First-principles data

We ran r2SCAN, with a core hole on orthorhombic Na2SnBi (space group No. 57) (element: Bi) and found that its average Bi 4f7/2 binding energy (core-hole method) is 156.73 eV and its maximum Bi 4f7/2 BE difference between sites is 0.00 eV.
We ran r2SCAN, with a core hole on triclinic La4Bi2O9 (space group No. 1) (element: Bi) and found that its average Bi 4f7/2 binding energy (core-hole method) is 157.33 eV and its maximum Bi 4f7/2 BE difference between sites is 0.20 eV.